When a substrate-free HfO2 film with a thickness of 2 cation layers, cut parallel to the (001) plane of the polar Pca21 crystal (polar along c, 2 O removed from each face per 26 Å² cell and 2 F added per O removed, polarity labels refer to the as-cut slab) is calculated with LDA on r²SCAN+rVV10 geometries (remark: not checked against measurements; the film left that phase as it relaxed, and what it became depends on the search; rough, as the bare film leaves this phase), the energy change from the bare film (per O replaced by 2 F, taking up HF and giving off H2O, negative if favorable) is -2.593 eV. When a substrate-free Hf0.5Zr0.5O2 film with a thickness of 8 cation layers, cut parallel to the (011) plane of the polar Pca21 crystal (polarization along c, alternating Hf and Zr planes, 1 Cl⁻ adsorbed on the positive surface and as many H⁺ on the negative surface per 37 Å² cell) is calculated with one-shot HSE06 on r²SCAN+rVV10 orbitals and geometries (remark: not checked against measurements; rough, as the bare film leaves this phase), the energy change from the bare film (per pair of charges put on the faces, taking up HCl, negative if favorable) is -1.185 eV. When a free-standing (100) film of 8 cation layers cut from tetragonal (P42/nmc) ZrO2 (indexed on a 3.6 × 3.6 × 5.2 Å cell, with 3 × (O replaced by NH) on each face per 37 Å² cell) is calculated with HSE06 on r²SCAN+rVV10 geometries (remark: not checked against measurements; it may have no barrier to the lower form; rough, as the bare film leaves this phase; only metastable), the energy change from the bare film (per O replaced by NH, taking up NH3 and giving off H2O, negative if favorable) is 1.120 eV.